Simulation summary

NbScN2Cl2 [#187]
functional: PBEsol
volumetric mass density: 3.921 g/cc
average distance from each atom to its closest neighbor: 2.131 angstrom
lattice parameter a: 3.365 angstrom
unit-cell edge length c: 10.23 angstrom
average nearest-neighbor distance at the 3-coordinate Cl site: 2.532 angstrom

Co7Fe9 [#221], -2.4% uniaxial strain along [110]
functional: PBE
volumetric mass density: 8.340 g/cc
average distance from each atom to its closest neighbor: 2.434 angstrom
smallest first-neighbour distance of iron: 2.434 angstrom
longest Fe bond length in the first coordination shell: 2.477 angstrom
average lateral strain: 0.722 %

1T-PtSe2 [P-3m1]
functional: PBE+D3(BJ)
volumetric mass density: 9.906 g/cc
average distance from each atom to its closest neighbor: 2.527 angstrom
lattice parameter a: 3.772 angstrom
unit-cell edge length c: 4.801 angstrom
average nearest-neighbor distance at the 3-coordinate Se site: 2.527 angstrom
observed: density = 9.53 g/cm³, a = 3.724, c = 5.062 Å (trigonal, C6)

cubic ReO3 [Pm-3m]
functional: PBEsol
volumetric mass density: 7.272 g/cc
average distance from each atom to its closest neighbor: 1.884 angstrom
smallest first-neighbour distance of rhenium: 1.884 angstrom
longest Re bond length in the first coordination shell: 1.884 angstrom
observed: density = 7.43 g/cm³

NiRu5Ti4 [#123]
functional: PBEsol
volumetric mass density: 9.129 g/cc
average distance from each atom to its closest neighbor: 2.594 angstrom
lattice parameter a: 3.053 angstrom
unit-cell edge length c: 14.74 angstrom
average nearest-neighbor distance at the 14-coordinate Ru site: 2.788 angstrom

PbLi6Sc [R-3m]
functional: PBEsol
volumetric mass density: 3.184 g/cc
average distance from each atom to its closest neighbor: 2.771 angstrom
lattice parameter a: 4.781 angstrom
unit-cell edge length c: 23.22 angstrom
average nearest-neighbor distance at the 8-coordinate Pb site: 2.858 angstrom

NaOH (sodium hydroxide) [#129]
functional: PBE
volumetric mass density: 1.494 g/cc
average distance from each atom to its closest neighbor: 1.429 angstrom
lattice parameter a: 4.365 angstrom
unit-cell edge length c: 4.666 angstrom
shortest distance between sodium and a neighbouring atom: 2.344 angstrom
observed: NaOH (Cmcm): density = 2.03 g/cm³

AlInAg2Se4 [#39]
functional: PBEsol
volumetric mass density: 5.417 g/cc
average distance from each atom to its closest neighbor: 2.462 angstrom
lattice parameter a: 8.440 angstrom
unit-cell edge length b: 8.457 angstrom
unit-cell edge length c: 11.57 angstrom

HgCd2MgSe4 [#38]
functional: PBE
volumetric mass density: 5.423 g/cc
average distance from each atom to its closest neighbor: 2.648 angstrom
lattice parameter a: 4.370 angstrom
unit-cell edge length b: 8.706 angstrom
unit-cell edge length c: 12.32 angstrom
average nearest-neighbor distance at the 4-coordinate Se site: 2.671 angstrom

ordered Ge0.5Si0.5O2 [#164]
functional: PBE
volumetric mass density: 2.370 g/cc
average distance from each atom to its closest neighbor: 1.661 angstrom
lattice parameter a: 5.442 angstrom
unit-cell edge length c: 8.999 angstrom
average nearest-neighbor distance at the 4-coordinate Ge site: 1.711 angstrom

VW3O8 [#65]
functional: PBE
remark: doubtful
volumetric mass density: 9.174 g/cc
average distance from each atom to its closest neighbor: 1.972 angstrom
lattice parameter a: 6.872 angstrom
unit-cell edge length b: 6.910 angstrom
unit-cell edge length c: 5.569 angstrom
average nearest-neighbor distance at the 6-coordinate W site: 2.023 angstrom

ZrPbSr2O6 [#225]
functional: r2SCAN
volumetric mass density: 6.439 g/cc
average distance from each atom to its closest neighbor: 2.248 angstrom
lattice parameter a: 8.376 angstrom
average nearest-neighbor distance at the 6-coordinate Pb site: 2.126 angstrom

NaInO2 [R-3m]
functional: PBE
volumetric mass density: 5.448 g/cc
average distance from each atom to its closest neighbor: 2.295 angstrom
lattice parameter a: 3.285 angstrom
unit-cell edge length c: 16.61 angstrom
average nearest-neighbor distance at the 6-coordinate In site: 2.237 angstrom
observed: a = 3.235, c = 16.35 Å (CsCl2I type)

CaF2-type cobalt disilicide
functional: PBEsol
volumetric mass density: 5.059 g/cc
average distance from each atom to its closest neighbor: 2.306 angstrom
lattice parameter a: 5.327 angstrom
shortest distance between cobalt and a neighbouring atom: 2.306 angstrom
observed: density = 4.9 g/cm³ (300 K), a = 5.376 Å (fluorite type)

ordered Ga0.5Sc0.5N [#164]
functional: PBEsol
volumetric mass density: 5.759 g/cc
average distance from each atom to its closest neighbor: 2.167 angstrom
lattice parameter a: 3.086 angstrom
unit-cell edge length c: 14.97 angstrom

CdSnO2 [Pm]
functional: PBE+D3(BJ)
volumetric mass density: 6.337 g/cc
average distance from each atom to its closest neighbor: 2.158 angstrom
lattice parameter a: 5.842 angstrom
cell angle beta (conventional cell): 106.2 °
average nearest-neighbor distance at the 4-coordinate Cd site: 2.303 angstrom